DFT results

Within r2SCAN+rVV10, cubic NbRhGe (niobium rhodium germanide) (F-43m) (temperature: 300, grain: 20) is found to have a lattice thermal conductivity along c at 300 K by the Boltzmann equation in r2SCAN of 36.41 W/(m K).

Within DFT (r2SCAN), Mn11Ge9N20 (I-4) is found to have a net magnetic moment of 0.07 μB/atom.

Within r2SCAN+U, monoclinic CuRuO2 (copper ruthenium oxide) (P21/m) is found to have a volume of 11.4 Å³/atom.

orthorhombic W-Rh-Pt compound W2RhPt3 (Pmm2) was studied in DFT (r2SCAN), where its shear modulus equals 155 GPa and its Young's modulus equals 399 GPa.

Within DFT (r2SCAN), triclinic Co-Ni compound Co2Ni13 (P-1) is found to have a density of 9.26 g/cm³, an energy above competing phases of 8 meV/atom, a cohesive energy of 4.66 eV/atom and a states at Fermi level of 1.03 per eV per atom.

Within DFT (r2SCAN), MgNiTe (F-43m) is found to have a volume of 18.5 Å³/atom.

tetragonal PbS (lead sulfide) (P4/ncc) was studied in hybrid DFT (HSE06), where its calculated least direct gap equals 1.82 eV. When PbS (rocksalt, Fm-3m) is measured, the smallest direct gap is 0.41 eV (300 K).

orthorhombic RbCuTe2Se2 (P212121) was studied in DFT (r2SCAN), where its volume equals 31.2 Å³/atom.

The (20-1) surface of BiO2 (C2/c) was studied in r2SCAN+rVV10, where its surface energy equals 1.12 J/m2.

Within DFT (r2SCAN), the (001) surface of tetragonal Mn-Cu compound MnCu3 (I4/mmm) is found to have a surface energy of 1.76 J/m2.

Within DFT (r2SCAN), LuTi2B4C (R-3m) is found to have a density of 6.87 g/cm³, an energy above competing phases of 38 meV/atom, a cohesive energy of 6.70 eV/atom and a states at Fermi level of 0.20 per eV per atom.

orthorhombic ZnSnN2 (Pna21) was studied in hybrid DFT (HSE06), where its calculated band gap equals 1.36 eV.